Computed values

Y2Pt2Tl (P4/mbm) was studied in r²SCAN, where its total magnetic moment per atom equals 0.00 Bohr magnetons per atom.